With SCAN0, we obtain for K2Y4Cu4Se9 (C2/m, No. 12) a calculated widest gap near the Fermi level of 2.522 eV and a calculated gap between filled and empty levels of 2.522 eV.